First-principles data

Al2 As1 In10 P1 Sb10 [#1] / PBE (remark: doubtful: it includes the strain energy of another functional's geometry) / energy of mixing from In5AlPSb5 and In5AlAsSb5 in the Cm structure 0.090 meV/atom